Simulation summary

Calculations on YGaO3 (yttrium gallium oxide) [R3c] with DFT (LDA) (remark: doubtful: it includes the strain energy of another functional's geometry) yield an energy of mixing from Y2O3 and Ga2O3 in the R-3c structure of -3.963 meV/atom.